Computed values

r2SCAN gives orthorhombic Rb2Ag5Au5 (Pmmm, No. 47) a shear modulus of 26 GPa and a Young's modulus of 69 GPa.
r2SCAN predicts that orthorhombic ScO (Pmmn, No. 59) has a shear modulus of 59 GPa and a Young's modulus of 155 GPa.
r2SCAN predicts that hexagonal Sc3HfN4 (P6_3/mmc, No. 194) has a shear modulus of 170 GPa and a Young's modulus of 408 GPa.
r²SCAN+U predicts that orthorhombic CuCdPt2O6 (Cmmm, No. 65) has a shear modulus of 64 GPa and a Young's modulus of 173 GPa.
r²SCAN+rVV10 predicts that monoclinic CsAl3Te5 (P2_1/c, No. 14) has a shear modulus of 10 GPa and a Young's modulus of 25 GPa.
r2SCAN predicts that LiCm7O12 (R-3) has a shear modulus of 56 GPa and a Young's modulus of 148 GPa.
r²SCAN+D4 predicts that rhombohedral AlSiSe (R-3m, No. 166) has a shear modulus of 23 GPa and a Young's modulus of 57 GPa.
r2SCAN gives tetragonal SrNd2B15H2 (I4/mmm, No. 139) a shear modulus of 84 GPa and a Young's modulus of 211 GPa.
r2SCAN predicts that trigonal NdCu2BS4 (P3_121, No. 152) has a shear modulus of 48 GPa and a Young's modulus of 122 GPa.
PBEsol predicts that tetragonal TiCo4Be3 (P4/mmm, No. 123) has a shear modulus of 119 GPa and a Young's modulus of 300 GPa.
r²SCAN+rVV10 gives KCu3S2 (R-3m) a shear modulus of 13 GPa and a Young's modulus of 33 GPa.
r2SCAN predicts that Ga4GeO4 (I-4) has a shear modulus of 37 GPa and a Young's modulus of 97 GPa.
r²SCAN+rVV10 predicts that monoclinic Bi3SbS6 (P2_1, No. 4) has a shear modulus of 15 GPa and a Young's modulus of 38 GPa.
r²SCAN+rVV10 gives tetragonal LiBiSnS4 (P4/nnc, No. 126) a shear modulus of 12 GPa and a Young's modulus of 32 GPa.
r2SCAN gives tetragonal TiVC2 (P4/mmm, No. 123) a shear modulus of 214 GPa and a Young's modulus of 516 GPa.
r2SCAN gives tetragonal Y2ZnO2 (I4/mmm, No. 139) a shear modulus of 34 GPa and a Young's modulus of 88 GPa.
r²SCAN+rVV10 predicts that trigonal IrSiSe3 (P-31m, No. 162) has a shear modulus of 17 GPa and a Young's modulus of 45 GPa.
r2SCAN gives orthorhombic Na5Sb (Pmmn, No. 59) a shear modulus of 7 GPa and a Young's modulus of 17 GPa.
r2SCAN gives Be2NiO3 (Cmc21) a shear modulus of 99 GPa and a Young's modulus of 254 GPa.
r2SCAN gives stannite Cu2MgSnS4 a shear modulus of 26 GPa and a Young's modulus of 71 GPa.
r2SCAN gives cubic Nb7N8 (Fm-3m, No. 225) a shear modulus of 140 GPa and a Young's modulus of 362 GPa.
r²SCAN+U predicts that Cu5ZnO8 (I-4m2) has a shear modulus of 67 GPa and a Young's modulus of 179 GPa.
r2SCAN predicts that triclinic Ba8Al16O31 (P1, No. 1) has a shear modulus of 44 GPa and a Young's modulus of 114 GPa.
r2SCAN gives tetragonal LaC2 (I4/mmm, No. 139) a shear modulus of 39 GPa and a Young's modulus of 102 GPa.
r²SCAN+rVV10 gives tetragonal PbBiTeI3 (P-4m2, No. 115) a shear modulus of 7 GPa and a Young's modulus of 18 GPa.
r2SCAN predicts that rhombohedral ordered ScTe0.5Se0.5 (R3m, No. 160) has a shear modulus of 47 GPa and a Young's modulus of 117 GPa.
PBEsol predicts that Y4ZrRuRhN (C2) has a shear modulus of 36 GPa and a Young's modulus of 96 GPa.
r2SCAN predicts that tetragonal BeInCl2 (P-4m2, No. 115) has a shear modulus of 7 GPa and a Young's modulus of 18 GPa.
r2SCAN predicts that orthorhombic Hf3InN (Cmcm, No. 63) has a shear modulus of 85 GPa and a Young's modulus of 213 GPa.
r2SCAN gives TiN2 (I4/mmm) a shear modulus of 83 GPa and a Young's modulus of 212 GPa.
r²SCAN+U predicts that monoclinic Ca2V2O7 (C2/m, No. 12) has a shear modulus of 32 GPa and a Young's modulus of 84 GPa.
r²SCAN+rVV10 gives InSbSe3 (C2/m) a shear modulus of 14 GPa and a Young's modulus of 37 GPa.